At the r2SCAN meta-GGA level, a neutral scandium monovacancy in Cu2Mg3Sc2 (Cmmm, #65) (Sc-rich) shows a ΔE_f without atomic relaxation of 2.55 eV.